Task: estimate the BLYP result for Ge on the Al site (Ge_Al) in Li2PdAl (F-43m) (site fraction 1/8) (remark: doubtful).
Answer: electronic DOS in a window of about ±0.4 eV centered on the Fermi energy 0.363 states/eV per atom

Task: estimate the PBE+D3(BJ) result for a B2AlN3(100) slab (I-4m2) (8.2 Å thick layer).
Answer: ionization potential 5.44 eV

Q: What does DFT (PBEsol) give for Mg on the Sc site (Mg_Sc) (site 5 of 5) in InSc5N5Sb (P3m1) (site fraction 1/15)?
A: The length of lattice vector a is 3.506 angstrom, the unit-cell parameter c is 18.33 angstrom, the avg. dopant–NN distance (4 neighbors) is 2.108 angstrom and the atomic volume change ΔΩ/Ω0 is 0.116 %.

Q: What does DFT (PBEsol) give for ZnNi3O4 (R-3m)?
A: The max. atomic spin moment ms is 1.303 μ_B.

Task: estimate the DFT (PBEsol) result for Fe6Ga2C (P4/mmm).
Answer: length of lattice vector a 3.742 angstrom and unit-cell parameter c 6.964 angstrom

Q: What does MACE-MPA-0 (machine-learned potential) give for CsRb5O2Br2 (I4/mmm)?
A: The polycrystalline shear modulus in the Voigt-Reuss-Hill approximation is 10.95 GPa, the VRH Young's modulus is 27.58 GPa, the highest Γ-point phonon frequency of the simulation cell is 261.4 cm^-1, the Poisson's ratio (Voigt–Reuss–Hill average) is 0.259, the vL (polycrystal) is 3.083 km s⁻¹ and the transverse sound velocity vt of the polycrystalline aggregate is 1.758 km s⁻¹.

Q: What does EAM (force field) give for a L10 AuCu(110) slab (P4/mmm) (8.0 Å thick layer)?
A: The E_surf is 1.34 J m⁻².

Task: estimate the RPBE result for a slab cut parallel to the (11-20) plane of ordered Sc0.5In0.5N (thickness ~7 Å, Y replacing the outermost Sc atoms).
Answer: electron affinity χ 2.80 eV